a-InGaZnO₄ model prepared by cooling at 3 K/ps, Ga atom (bonded to 5 O; 3.84 Å from the defect) at an O vacancy holding one H (charge +1; as H on metal; the missing O was bonded to 1 In, 1 Ga and 2 Zn; nearest metals Zn at 1.8 Å, In at 2.2 Å, Zn at 2.3 Å, Zn at 3.0 Å and Ga at 3.1 Å); DFT-r2SCAN (remark: such values missed their lab check; a learned potential made the glass); ⁷¹Ga QCC (C_Q): -10.9 MHz; electric field gradient asymmetry parameter: 0.58